{"formula": "InGaNAs", "sg": "R3m", "case": "(11-20) surface, 7.4 Å film", "xc": "DFT-PBE", "⟨d_NN⟩ [Å]": 2.177, "slab thickness between the outermost nuclei [Å]": 6.964, "smallest interatomic separation [Å]": 1.937}
{"formula": "HgZnSeTe", "sg": "R3m", "xc": "PET-MAD-S 1.6+D3(BJ) (machine-learned potential)", "C44 [GPa]": 16.45, "Hill-averaged Poisson ratio": 0.339, "polycrystalline longitudinal sound velocity [km/s]": 3.200, "aggregate shear-wave velocity V_S [km/s]": 1.581, "θ_D^el [K]": 173.2}
{"formula": "Si2GeS6", "sg": "C2, no. 5", "xc": "DFT-PBEsol", "remark": "doubtful", "electron band mass [m₀]": 0.61}
{"formula": "Sc2GaAlSe6", "sg": "R3", "xc": "DFT-PBEsol", "atomic volume [Å³ per atom]": 22.3}
{"formula": "ordered Ge0.8Si0.2", "sg": "C2/m, no. 12", "xc": "DFT (LDA)", "d_min (non-H atoms only) [Å]": 2.386}
{"formula": "Rb4WSeO6", "sg": "P3, no. 143", "xc": "DFT-PBE", "remark": "doubtful", "electron band mass [m₀]": 6.97}
{"formula": "ordered Hf0.5Zr0.5O2", "sg": "P2_1/m, no. 11", "xc": "DFT-PBE", "a [Å]": 5.261, "lattice parameter b [Å]": 3.613, "cell parameter along the c axis [Å]": 7.222, "ρ [g cm⁻³]": 8.074, "⟨d_NN⟩ [Å]": 2.075, "lattice angle β of the conventional cell [°]": 90.03}
{"formula": "wurtzite HgTe(10-10)", "sg": "P6_3mc, no. 186", "case": "thickness t = 16.0 Å", "xc": "DFT-PBE", "ionisation energy [eV]": 4.92, "measured": "HgTe (F-43m): ionisation energy = 5.5 eV (photoelectric threshold)"}
{"formula": "WZ AlAs(11-20)", "case": "thickness t = 6.0 Å", "xc": "PBE0@PBE", "conduction band minimum below the vacuum level [eV]": 3.94, "measured": "AlAs (F-43m): electron affinity = 3.5 eV (approximate value)"}
{"formula": "ZrTaC2", "sg": "R-3m, no. 166", "case": "phosphorus replacing carbon (PC), site fraction 1/14", "xc": "RPBE", "remark": "doubtful: it includes the strain energy of another functional's geometry", "substitutional energy [eV]": 1.21}
{"formula": "ordered In0.5Ga0.5S", "sg": "P-3m1, no. 164", "case": "two-dimensional crystal, 1-layer slab", "xc": "r2SCAN+rVV10", "electron band mass [m₀]": 0.23}
{"formula": "HfZr5N6", "sg": "C2/m, no. 12", "xc": "DFT-PBE", "smallest interatomic separation [Å]": 2.249}
{"formula": "TiCo2Al(110)", "sg": "P4/mmm, no. 123", "case": "thickness t = 6.2 Å", "xc": "PET-OMat-S (machine-learned potential)", "γ_surf [J m-2]": 1.93}
{"formula": "ScInSiGeO7", "sg": "P1, no. 1", "xc": "DFT-PBEsol", "B_0 [GPa]": 142}
{"formula": "wurtzite GaN", "sg": "P63mc", "xc": "HSE03", "theoretical band gap E_g [eV]": 2.99, "measured": "band gap = 3.4 eV (2H)"}
{"formula": "orthorhombic ZrRuP", "xc": "r2SCAN+rVV10", "ΔE_f [eV per atom]": -1.24}